{"compound": "BaO11Ta2V2", "space_group": "R-3m, no. 166", "system": "(10-14) face, top layer half a plane of Ta2O6, then V", "method": "DFT (r2SCAN)", "tensile surface stress averaged over directions [N/m]": -0.6}
{"compound": "Mg2B", "space_group": "P-3m1", "system": "(0001) surface, ending in Mg over Mg and 2 B", "method": "DFT (r2SCAN)", "tensile surface stress averaged over directions [N/m]": 1.4}
{"compound": "AsP2Sc3", "space_group": "P-3m1, no. 164", "system": "(10-12) face, top layer AsP2Sc3, then AsP2Sc3", "method": "DFT (r2SCAN)", "tensile surface stress averaged over directions [N/m]": 1.8}
{"compound": "FeScSi", "space_group": "Pnma, no. 62", "system": "(001) face, top layer Sc, then Si", "method": "DFT (r2SCAN)", "tensile surface stress averaged over directions [N/m]": 1.9}
{"compound": "Zr5Sn3Si", "space_group": "P63/mcm", "system": "(0001) surface, ending in half a plane of Zr2Si over Zr3Sn3", "method": "DFT (r2SCAN)", "tensile surface stress averaged over directions [N/m]": 1.1}
{"compound": "MgO4Zn3", "space_group": "Pmn21, no. 31", "system": "(110) face, top layer ZnO, then ZnO, ZnO and MgO", "method": "DFT (r2SCAN)", "tensile surface stress averaged over directions [N/m]": -1.0}
{"compound": "HfN4Zr3", "space_group": "R-3m, no. 166", "system": "(0001) face, top layer half a plane of Zr, then N, Zr and N", "method": "DFT (r2SCAN)", "tensile surface stress averaged over directions [N/m]": 0.7}
{"compound": "Ba3Se8V2", "space_group": "R-3m, no. 166", "system": "(01-15) face, top layer 3 Se, then Se", "method": "r2SCAN+rVV10", "tensile surface stress averaged over directions [N/m]": 0.9}
{"compound": "ZnSe2O5", "space_group": "Pbcn", "system": "(001) surface, ending in Se over O", "method": "DFT (r2SCAN)", "tensile surface stress averaged over directions [N/m]": 0.8}
{"compound": "AuGeLi2", "space_group": "F-43m, no. 216", "system": "(100) face, top layer half a plane of LiAu, then LiGe", "method": "DFT (r2SCAN)", "tensile surface stress averaged over directions [N/m]": 0.8}
{"compound": "CoNi8", "space_group": "I4/mmm, no. 139", "system": "(100) face, top layer 3 Ni, then CoNi2", "method": "DFT (r2SCAN)", "tensile surface stress averaged over directions [N/m]": 2.1}
{"compound": "GePd5Sc6", "space_group": "Immm, no. 71", "system": "(011) face, top layer half a plane of Ge, then Sc", "method": "DFT (r2SCAN)", "tensile surface stress averaged over directions [N/m]": 0.8}